{"formula": "MgCoIn", "sg": "Pmmm", "xc": "r²SCAN with spin–orbit coupling", "MAE/V [MJ/m³]": 0.26, "magnetic anisotropy ΔE [meV per magnetic atom]": 0.095}
{"formula": "TiAlSr2S5", "sg": "Cmc2_1", "xc": "r²SCAN shifted to the HSE06 gap", "lowest photon energy with direct absorption coefficient α_dir ≥ 10 μm⁻¹ [eV]": 4.38}
{"formula": "Ir2Fe", "sg": "C2/m", "xc": "r²SCAN with spin–orbit coupling", "μ_orb of Fe (spins ∥ b) [μ_B]": 0.092, "Fe orbital moment for magnetization along [1 0 −0.16] [μ_B]": 0.110}
{"formula": "LaAsTe(101) contacted by cubic TaN(100)", "xc": "r²SCAN+rVV10 with HSE06 band edges", "remark": "this method failed a lab check: a barrier's change between two metals on one substrate", "Schottky barrier Φ_p [eV]": 0.27}